Simulation summary

compound  space group  case  functional  electron work function [eV]
ScZr2Ga2  P4/mbm  (111) surface  r²SCAN  4.0
arsenopyrite-type IrN$_{2}$  -  (100) slab  r²SCAN  4.9
Sc$_{4}$C$_{5}$  Pbam, orthorhombic  (110) slab  r²SCAN  3.9
HfZr$_{4}$N  C2/c, monoclinic  (100) slab  r²SCAN  3.7
Hf$_{2}$ZnSb$_{3}$  P-4m2, tetragonal  (001) slab  r²SCAN  4.6
Pd5Ag2Sb  I4/mmm  (112) surface  r²SCAN  4.5
Fe$_{3}$GaGe$_{2}$  P6/mmm, hexagonal  (11-21) slab  r²SCAN  4.5
Ca$_{3}$PdSi$_{3}$  Cmcm, orthorhombic  (021) slab  r²SCAN  2.5